First-principles data

Formula  Functional  Volume added by the dopant [Å³]  Energy left once the dopant is taken out [eV]  Volume change left once the dopant is taken out, in size [Å³]
Ge-site Ga impurity in the amorphous overlayer of the Ti0.50(Si,Ge)0.50/Si0.5Ge0.5 contact (wide sample #3, site #15, neighbors Ti ×6, Ge ×1, Si ×1)  r2SCAN meta-GGA  -0.799  0.0011  0.070
B replacing Si in atomic layer 3 of the interface between amorphous Ti0.50(Si,Ge)0.50 and Si0.5Ge0.5 (site 3, coordinated to 4 Si, wide sample 6)  r2SCAN meta-GGA  -16.7  0.00069  1.1